First-principles data

compound & case & theory & remark & core-level Zr 3d5/2 binding-energy shift (relative to the substrate's own line) [eV] \\
\hline
bare monoclinic ZrO2(-111) & surface Zr atom (bonded to 6 O, and to F of the adsorbate; 0.8 Å below the adsorbate-free surface's top heavy atom; one of 2 alike) beside intact adsorbed ClF3, coverage 0.75 per nm² & HSE06 ΔSCF on r2SCAN+rVV10 geometries & its lab check passed, but had no case like this; at best metastable, as a reacted form is lower; less sure for a transition metal in a compound & -0.03 \\